Computed values

DFT (PBEsol) gives tetragonal Ga1 Mn1 Rh2 [I4/mmm, No. 139] a heat of formation of -0.50 eV atom⁻¹. PET-OMAD-S (machine-learned potential) predicts that Lu4SeS3 [Cmmm] has a heat of formation of -1.73 eV atom⁻¹. DFT-LDA gives tetragonal Co2 Sb2 Y1 [I4/mmm, No. 139] a heat of formation of -0.44 eV atom⁻¹. DFT (PBEsol) predicts that hexagonal As1 Fe1 Ti1 [P-62m, No. 189] has a heat of formation of -0.78 eV atom⁻¹. BEEF-vdW predicts that LiScZrCoCu2Al3 [Pm] has a heat of formation of -0.33 eV atom⁻¹. DFT (r2SCAN) predicts that rhombohedral Hg2 Mg2 S3 Te1 [R3m, No. 160] has a heat of formation of -0.74 eV atom⁻¹. PET-OMat-S (machine-learned potential) predicts that monoclinic Co1 Cu3 Ni1 [Cm, No. 8] has a heat of formation of 0.04 eV atom⁻¹. optB86b-vdW predicts that tetragonal At2 Cd1 [I-42d, No. 122] (remark: doubtful: it includes the strain energy of another functional's geometry) has a heat of formation of -0.57 eV atom⁻¹.